formula  space group  case  method  result
ScNiAs  F-43m, no. 216  at the lattice parameters of ScPdAs  DFT-r2SCAN  largest local spin magnetic moment μ_spin 0.000 μB
Pb2CuZnO4  P4/mmm  -  DFT-r2SCAN  mass per unit volume 7.997 g/cm^3; ⟨dNN⟩ 2.021 Å; a 3.827 Å; lattice parameter c 8.609 Å; average Pb-site bond length (8 nearest neighbors) 2.706 Å